Computed values

Formula & Theory & Remark & Hirshfeld charge on Cr in the product [e] & Hirshfeld charge on Si in the product [e] \\
\hline
the gas-phase insertion CrO2Cl2 + SiF2 → CrO2(SiClF2)Cl & ωB97X-D3(BJ) & a species has a lower, rearranged form & 0.60 & 0.41 \\